With r²SCAN, we obtain for TlNa₂CsCl₄ (space group P2/m, #10) a minimum optical phonon frequency ω_min at the Γ point (imaginary modes negative) of 30.09 1/cm, an average high-frequency dielectric constant of 2.857 and a mean long-wavelength refractive index of 1.690.